PBE+D4 run on LiNa₇O₄ (lithium sodium oxide) (#12) finished: mean electron mass = 0.33 electron masses
DFT-PBE run on MnFePtNi₉ intermetallic (#99), strained +2.4% in shear between [110] and [001] finished: calculated band gap = 0.00 eV
DFT-PBEsol run on β-Ga2O3 (C2/m) finished: energy of formation = -1.97 eV per atom [observed: formation enthalpy = -1089 kJ/mol, or -2.257 eV/atom (298.15 K)]
PET-OMAD-S (machine-learned potential) run on Ag₃BrCl₂ (#139) finished: shear modulus (Hill average) = 8.48 GPa, Young's modulus (Hill average) = 24.18 GPa, elastic constant C11 = 64.17 GPa, elastic constant C12 = 53.09 GPa, elastic constant C13 = 42.93 GPa, elastic constant C33 = 79.76 GPa